K2Ba2W3O12 in P1, no. 1
functional: HSE06
calculated E_g^dir: 6.08 eV

Y2MnFeO6 in P31m, no. 157
functional: a test of r²SCAN+U's magnetic order (no splitting calculated)
HSE06 mean altermagnetic band splitting: 0.000 eV

CrAl2 in I4/mmm, no. 139, spin-restricted
functional: r2SCAN
density ρ: 4.31 g/cm³
E_coh: 3.46 eV atom⁻¹
density of states at the Fermi level: 1.23 per eV per atom

LuAP in Pnma, no. 62
functional: HSE06
calculated E_g^dir: 7.86 eV

ordered Cs0.5K0.5Au in Fm-3m, no. 225
functional: r²SCAN+rVV10
density ρ: 7.05 g/cm³
E_coh: 2.57 eV atom⁻¹

Na3FeO2 in C2/m, no. 12
functional: r2SCAN
calculated band gap: 0.99 eV

scrutinyite (lead dioxide)
functional: HSE06
calculated E_g^dir: 0.28 eV

Be2MnO3 in Cmc21, no. 36
functional: HSE06
E_g^HSE06: 4.38 eV

ordered ZrI1.5Br1.5 in P-62m, no. 189
functional: r2SCAN
net spin moment: 0.00 μB/atom

RbLiTeO3 in R3, no. 146
functional: PBE
density ρ: 3.25 g/cm³
energy above the convex hull of competing phases: 50 meV per atom
E_coh: 3.88 eV atom⁻¹

Na2BiAuO4 in C2/m, no. 12
functional: r2SCAN
density ρ: 7.10 g/cm³
E_coh: 3.51 eV atom⁻¹

MgHfO2 in P63/mmc, no. 194
functional: HSE06
calculated E_g^dir: 2.50 eV

UAsS in I4/mmm
functional: r2SCAN
density ρ: 8.91 g/cm³
energy above the convex hull of competing phases: 22 meV per atom
E_coh: 5.22 eV atom⁻¹
density of states at the Fermi level: 0.82 per eV per atom
measured: UAsS (PbFCl type, P4/nmm): density 9.326 g/cm³ (X-ray diffraction)

GdNiZn in P-62m, no. 189
functional: PBE
enthalpy of formation: -0.44 eV atom⁻¹

hafnium tribromide in P63/mcm, no. 193
functional: r²SCAN+rVV10
enthalpy of formation: -1.48 eV atom⁻¹

KAgAu2Se2 in P2/c, no. 13
functional: HSE06
net spin moment: 0.00 μB/atom